First-principles data

When an individual iridium atom adsorbed on the (0001) surface of ruthenium under an equibiaxial compressive strain of 3% is calculated with r2SCAN+rVV10, the distance to the nearest Ru atom (at the easiest hop's saddle) is 2.38 Å, the height above the clean surface's outermost atom (at the easiest hop's saddle) is 1.96 Å, the Bader charge (at the easiest hop's saddle) is -0.31 e and the magnitude of its Hirshfeld spin moment (at the easiest hop's saddle) is 0.83 μB.